Calculated properties

[r²SCAN] PbZrO4 (P2_12_12), spin-restricted: ρ_calc = 7.84 g/cc, cohesive energy Ec = 5.60 eV/atom
[r²SCAN] Al2SnO5 (Pnnm): E_form = -2.54 eV/atom
[Boltzmann equation in PET-OMat, on a structure that the potential relaxed and DFT didn't] In3VO6 (R-3), temperature: 300 (remark: without scattering by spins): average κL at room temperature (MLIP, BTE) = 7.43 W m⁻¹ K⁻¹, lattice thermal conductivity along the most conductive direction at room temperature from the Boltzmann transport equation with a machine-learned potential = 7.98 W m⁻¹ K⁻¹, LTC in the most thermally resistive direction at room temperature from the phonon Boltzmann equation with MLIP force constants = 6.32 W m⁻¹ K⁻¹, max-to-min anisotropy ratio of the phonon thermal conductivity at room temperature from BTE calculations with a machine-learned force field = 1.26, direction-averaged LTC in the isotopically pure limit at room temperature (MLP-based phonon BTE) = 7.43 W m⁻¹ K⁻¹, κL along a at room temperature (MLIP, BTE) = 7.98 W m⁻¹ K⁻¹
[r2SCAN+rVV10] Ga5As3Te3 (Cm): cell volume per atom = 26.1 Å3/atom